At the DFT-LDA level, a (11-20)-oriented surface of CdHg2S3 in P3m1, no. 156 (d_slab = 4.2 Å) shows an ionization energy of 5.95 eV.